Calculated properties

Q: What does HSE06 on r²SCAN geometries give for an In atom (bonded to 5 O; 3.90 Å from the defect) at an O vacancy holding two H (charge 0; as two H on metals; the missing O was bonded to 3 Zn; nearest metals Zn at 1.6 Å, Zn at 2.1 Å, Zn at 2.3 Å, Zn at 3.1 Å and In at 3.7 Å) in a-InGaZnO<sub>4</sub> model prepared by cooling at 270 K/ps (remark: such values missed their lab check, which had only other elements; a learned potential made the glass)?
A: The quadrupole coupling C_Q of ¹¹⁵In is -245 MHz.

Q: What does r²SCAN give for an In atom (bonded to 6 O; to 5 O without the defect; 2.70 Å from the defect) at interstitial H (charge +1; as a hydroxyl; nearest metals In at 2.7 Å, Ga at 2.7 Å, In at 2.7 Å, Ga at 2.8 Å and In at 2.9 Å) in a-InGaO (In:Ga = 1:1) (remark: such values missed their lab check, which had only other elements; a learned potential made the glass; includes a lasting rearrangement of the glass)?
A: The quadrupole coupling C_Q of ¹¹⁵In is -167 MHz and the field-gradient asymmetry η is 0.67.

Q: What does r²SCAN give for an In atom (bonded to 6 O at 2.10 to 2.40 Å) in a-InGaO (In:Ga = 3:1) (defect-free quenched configuration #4) (remark: such values missed their lab check, which had only other elements; a learned potential made the glass; the sign means little, as η is near 1)?
A: The quadrupole coupling C_Q of ¹¹⁵In is 218 MHz and the field-gradient asymmetry η is 0.90.

Task: estimate the LAK on r²SCAN geometries result for an In atom (bonded to 6 O; 3.73 Å from the defect) at an O vacancy holding two H (charge 0; as two H on metals; the missing O was bonded to 4 In; nearest metals In at 2.0 Å, In at 2.2 Å, In at 2.3 Å, In at 2.6 Å and In at 3.7 Å) in In<sub>2</sub>O<sub>3</sub> in the amorphous phase (remark: such values missed their lab check, which had only other elements; a learned potential made the glass).
Answer: quadrupole coupling C_Q of ¹¹⁵In -109 MHz

Q: What does HSE06 on r²SCAN geometries give for an In atom (bonded to 6 O; 4.00 Å from the defect) at interstitial H (charge -1; as H on metal; nearest metals Zn at 1.6 Å, In at 1.8 Å, In at 3.0 Å, Ga at 3.2 Å and In at 3.2 Å) in amorphous 4:1:1 indium-gallium-zinc oxide (remark: such values missed their lab check, which had only other elements; a learned potential made the glass; usually not the lowest form at this charge)?
A: The quadrupole coupling C_Q of ¹¹⁵In is -104 MHz.

Task: estimate the HSE06 on r²SCAN geometries result for an In atom (bonded to 4 O; to 5 O without the defect; 2.07 Å from the defect) at an O vacancy (charge 0; the missing O was bonded to 1 In, 1 Ga and 1 Zn; nearest metals Ga at 1.5 Å, Zn at 1.6 Å, In at 2.1 Å, In at 3.2 Å and In at 3.4 Å) in amorphous 4:2:3 indium-gallium-zinc oxide (remark: such values missed their lab check, which had only other elements; a learned potential made the glass).
Answer: quadrupole coupling C_Q of ¹¹⁵In -317 MHz

Q: What does HSE06 on r²SCAN geometries give for an In atom (bonded to 6 O; to 5 O without the defect; 2.65 Å from the defect) at interstitial H (charge +1; as a hydroxyl; nearest metals In at 2.5 Å, In at 2.6 Å, In at 2.7 Å, In at 2.9 Å and In at 3.0 Å) in a-InZnO (In:Zn = 5:1) (remark: such values missed their lab check, which had only other elements; a learned potential made the glass)?
A: The quadrupole coupling C_Q of ¹¹⁵In is 183 MHz.

Q: What does LAK on r²SCAN geometries give for an In atom (bonded to 5 O; 3.52 Å from the defect) (the lower in coupling of 2 such) at an O vacancy holding two H (charge 0; as two H on metals; the missing O was bonded to 2 In, 1 Ga and 1 Zn; nearest metals Ga at 2.2 Å, Zn at 2.2 Å, In at 2.2 Å, In at 2.3 Å and In at 3.6 Å) in amorphous 10:1:1 indium-gallium-zinc oxide (remark: such values missed their lab check, which had only other elements; a learned potential made the glass)?
A: The quadrupole coupling C_Q of ¹¹⁵In is 90 MHz.